Simulation summary

Q: What does rSCAN give for a neutral Ti interstitial (Ti_i) in 1T-TiS2 (P-3m1) (under +1.5% of biaxial strain in the (0001) plane, 27-atom cell) (remark: doubtful)?
A: The density of states within about 0.4 eV of the Fermi energy is 0.429 states/eV per atom.

Q: What does r2SCAN meta-GGA give for a Bi substitutional on S (Bi_S) in a sheet of Al2SeS (1 in 8) (remark: doubtful)?
A: The E_vac − E_VBM is 5.7 eV.

Q: What does DFT (PBE) give for the (11-20) Al2NP surface (R3m) (6.9 Å film)?
A: The surface energy σ is 0.5 J m⁻².

Q: What does DFT (PBEsol) give for the (100) Ga3NSb2 surface (I-4m2) (3.9 Å film)?
A: The work function Φ is 4.4 eV.

Task: estimate the HSE06 hybrid DFT result for WCrSe4 (P-6m2).
Answer: theoretical maximum gap around the Fermi energy 0.820 eV and theoretical occupied-unoccupied gap 0.820 eV

Q: What does r2SCAN meta-GGA give for the (11-20) surface of delta-WN (P-6m2) (8.6 Å film)?
A: The density of states within about 0.2 eV of the Fermi energy is 0.446 states/eV per atom.

Task: estimate the DFT (PBEsol) result for 2H delafossite AgCoO2.
Answer: cell length a 2.843 Å and unit-cell edge length c 12.22 Å

Q: What does DFT (PBE) give for the (10-10) NbC surface (P63/mmc) (9.6 Å film)?
A: The mean distance to the closest neighbouring atom is 2.111 Å, the slab thickness between the outermost nuclei is 7.583 Å and the shortest interatomic distance d_min is 2.055 Å.

Q: What does DFT (PBE) give for neutral Ni on the Si site (Ni_Si) (next to 4 Ni) in CoNi3Si8 (Pmmm) (24-atom cell)?
A: The density of states within about 0.4 eV of the Fermi energy is 0.296 states/eV per atom.

Q: What does r2SCAN+SOC give for the (001) ThB12 surface (Fm-3m) (3.8 Å film) (remark: doubtful)?
A: The density of states within about 0.2 eV of the Fermi energy is 0.136 states/eV per atom.

Q: What does HSEsol give for Ba3SrSn4O12 (Pmm2) (remark: doubtful: it includes the strain energy of another functional's geometry)?
A: The mixing energy relative to SrSnO3 and BaSnO3 in the Imma structure is 9.757 meV atom⁻¹.

Q: What does DFT-LDA give for a neutral Si vacancy defect (v_Si) (4-fold site) in CaBe2Ge2-type CeIr2Si2 (30-atom cell)?
A: The mean outward displacement of first-shell atoms from the defect site is -0.176 Å and the largest displacement of a host atom is 0.186 Å.